Simulation summary

compound & symmetry & case & theory & remark & result \\
\hline
the aqueous cleavage of the Si-Ge bond of SiH2(OH)-GeH3 (a cluster model of SiGe) by HF with H3O⁺ & - & 3 further explicit waters, etchant at 1 mol/L, its parts already together, associative path & PBE0-D3(BJ)/SMD//B3LYP-D4 & this method missed its lab check; ωB97M-V's barriers for Ge and SiGe are far above those from measured etch rates & Gibbs free energy barrier at 25 °C (largest rise from the reactants or any preceding minimum) 89.6 kJ mol⁻¹; base-10 logarithm of the per-bond Eyring rate in s⁻¹ at 25 °C and a pre-associated etchant concentration of 1 mol L⁻¹ -2.9 \\
MgZnO2:Ce (Pmc2₁, No. 26) with Ce substituting for 3.12% of the Mg (6.6×10²⁰ cm⁻³) & - & long-range-ordered alloy, regularly spaced neutral dopants, constrained to the pristine r2SCAN cell, no SO coupling & TASK on r2SCAN geometries & the same calculation in HSE06 missed its lab check & rigid-band blue shift of the absorption edge of the undoped host at the same electron density 0.695 eV; optical effective mass m*_opt from rigidly filling the undoped host's conduction band with as many electrons 0.459 m0; unscreened ħω_p (undoped host, rigid bands, same electron concentration) 1.41 eV \\
Pt & Fm-3m & phosphorus interstitial migration, PH3/H2 atmosphere at 1 bar per gas, treated as a dilute solid solution with no compound precipitation & PBEsol + harmonic transition-state theory on rescaled r2SCAN geometries and vibrations & not checked against measurements; run without spin, though r2SCAN would give the crystal moments; the small cell strains the saddle, raising its energy & log10 P (permeability in atoms/m/s, T = 100 °C) -2.4; log10 P (permeability in atoms/m/s, T = 400 °C) 8.9; log10 P (permeability in atoms/m/s, T = 800 °C) 14.3 \\
initially bare Nb(110), after adsorbing 13.0 O per nm² & - & 0.92 nm² cell & r2SCAN+rVV10 & this method missed its lab check on level shifts & vacuum level relative to the Fermi level 4.72 eV; ΔΦ relative to the unmodified surface 0.03 eV \\
ZrSiO4 & I41/amd & Al on Si's site next to a vacancy of O, charge 0, spin 1/2, about Cs symmetry, nucleus: Zr with 7 O at 2.09 to 2.23 Å, 3.07 Å from the atom with the most spin & HSE06 & the isotropic part is numerically unsure by about 3 MHz; the isotropic part lacks core polarization & A(⁹¹Zr) principal value (smallest in magnitude) 1.92 MHz; ⁹¹Zr hyperfine interaction tensor eigenvalue of second-largest magnitude 4.78 MHz; ⁹¹Zr principal hyperfine coupling constant of largest magnitude -14.9 MHz \\
Hf-doped layered hexagonal AlN with charge-compensating cation vacancies (Hf on 6.25%, vacancies on 2.08% of cation sites), layers held flat & - & pinned to the wurtzite polymorph's (0001) surface mesh, biaxial in-plane strain of +2%, cation disorder from a single Al44Hf3N48 SQS & r2SCAN+rVV10 & - & cell volume normalised by the number of cation sites 19.40 Å³; ratio of lattice constants c/a 1.366; average in-plane stress (positive = tensile, negative = compressive) -16.9 GPa \\
reaction H2* + Cl* → HCl* + H* on Si-terminated tetragonal MoSi2(112) precovered with 8.1 Cl per nm² & - & A = 1.24 nm² & harmonic transition-state theory on optB88-vdW//rev-vdW-DF2 & the same calculation in rev-vdW-DF2 missed its lab check on clean surfaces' barriers; the surface itself rearranges; the layer rearranges into a lower form than its reference; the layer has a lower arrangement that the search missed; may include a further rebuilding of the surface & 200 °C forward rate constant per site at unit coverages, log10(k/s⁻¹) -3.7; 300 °C forward rate constant per site at unit coverages, log10(k/s⁻¹) -1.4; 400 °C forward rate constant per site at unit coverages, log10(k/s⁻¹) 0.2; log10 kb (s⁻¹ per site, unit coverages) at 300 °C -0.4 \\
the gas-phase ligand exchange Ti(CH3)Br3 + Al(CH3)3 → Ti(CH3)2Br2 + Al(CH3)2Br & - & - & PW6B95-D3(BJ)//ωB97X-D3(BJ) & not checked against measurements; a lower saddle may exist & ΔHTS (298 K, singlet, step 1 of 2, vs. separated reactants) -20.6 kJ mol⁻¹ \\
InSb (F-43m) with Te on 3.12% of the Sb sites (4.5×10²⁰ cm⁻³) & - & periodic array of neutral dopants, at the undoped r2SCAN+rVV10 lattice, no spin-orbit coupling & HSE06 on r2SCAN geometries & not checked against measurements; the sampled k-points may miss some valleys & Fermi level position above the CBM (pristine host, same electron density, compensating jellium) 0.973 eV \\
reactant complex (RC) for the abstraction WO2Cl2(g) + SiCl3(g) → WO2Cl(g) + SiCl4(g) & - & doublet state & ωB97X-D3(BJ) & - & entropy with respect to the infinitely separated reactants (298 K, 1 bar) -154.8 J/(mol K); length of the additional W-Cl bond between the two reactants 3.23 Å; Mayer bond order of the additional W–Cl bond between the two reactants 0.14; total Hirshfeld charge of the reactant 1 fragment -0.03 e; total spin population on the atoms of the first reactant 0.05 \\
the aqueous cleavage of the Si-N bond of SiF3-NHSi(CH3)3 (a cluster model of SiCN) by HF with H3O⁺ & - & 3 further explicit waters, etchant at 1 mol/L, its parts already together, associative path & r2SCAN-D4/SMD//B3LYP-D4 & this method missed its lab check & free energy of the pre-reaction complex with respect to the isolated reactants at 25 °C 30.3 kJ mol⁻¹; relative Gibbs energy of the intermediate adduct (25 °C, separated reactants taken as zero) -33.3 kJ mol⁻¹; ΔG_TS2 relative to the free reactants (Si-N breaking, T = 25 °C) 24.1 kJ mol⁻¹; Gibbs free energy change from the separated reactants to the product complex at 25 °C -80.6 kJ mol⁻¹ \\
supported Bi_3 cluster on θ-TaN(0001) terminated by a complete NH layer at the next N positions & - & best structure from the search, no reaction with the substrate & RPBE & the same calculation in r2SCAN+rVV10 missed its lab check; the intact adatom is only metastable; an idealized termination & −E_form per atom of the adsorbed cluster, relative to isolated adatoms (positive = stable) 1.43 eV; E_detach (one atom to an isolated adatom) 1.90 eV \\